DFT results

When an N atom (in C12H31N4W; bonded to H, 2 C and W; donating an H bond to O) of reacted W(NtBu)2(NMe2)2 (turned into C12H31N4W (with H from the slab, on O)) on (0001) surface of α-quartz (SiO2) with 9.7 geminal silanol groups per nm² (surface coverage 0.70 nm⁻²) is calculated with PBEsol ΔSCF on r2SCAN+rVV10 geometries (remark: its lab check passed, but had no case like this; other products may be lower), the EB(N 1s) (adsorbate-free surface E_vac = 0, calibrated to one experimental line) is 405.23 eV.
We ran PBEsol ΔSCF on r2SCAN+rVV10 geometries on a surface N atom (bonded to 2 Si, and to Zn of the adsorbate; 1.4 Å below the adsorbate-free surface's top heavy atom) beside the adsorbed product of the step N-H* + ZnEt2 → N-ZnEt* + C2H6 on (0001)-oriented β-Si3N4 with surface concentrations of 6.0 × 10¹⁴ NH2/cm² and 6.0 × 10¹⁴ NH/cm² (surface coverage 0.67 nm⁻²) (remark: its lab check passed, but had no case like this; the product may have lower forms) and found that its EB(N 1s) (adsorbate-free surface E_vac = 0, calibrated to one experimental line) is 399.96 eV and its nitrogen 1s core-electron binding energy shift (ΔCEBE) from the same level in the substrate is -0.59 eV.
When an N atom (bonded to 2 C and Zr; one of 3 alike) of intact adsorbed Zr(NMe2)4 on Ru(0001) slab with H adatoms in threefold fcc sites at full monolayer coverage (surface coverage 0.99 nm⁻²) is calculated with PBEsol ΔSCF on r2SCAN+rVV10 geometries (remark: its lab check passed, but had no case like this; partly dissociated, with a bond stretched by over 18%; a bond of the surface opens; the hole is probably overscreened in this small cell; a charge-transfer final state, so the main line may lie higher), the binding energy Eb of the nitrogen 1s level with respect to the Fermi energy after calibration to one experimental line is 397.73 eV.
We ran r2SCAN ΔSCF on r2SCAN+rVV10 geometries on an N atom (in C2H6N; bonded to 2 C, and to Ti of the surface) of the adsorbed product of the step Hf(NMe2)4 → Hf(NMe2)3* + NMe2* on clean TiN(100) surface (surface coverage 0.86 nm⁻²) (remark: its lab check passed, but had no case like this; the program warned about the relaxation's electronic state; the product may have lower forms; the hole is probably overscreened in this small cell) and found that its binding energy Eb of the nitrogen 1s level with respect to the Fermi energy after calibration to one experimental line is 398.01 eV, its nitrogen 1s core-electron binding energy shift (ΔCEBE) from the same level in the substrate is 0.79 eV and its N 1s core-level shift from the substrate line (final-state part only) is 1.05 eV.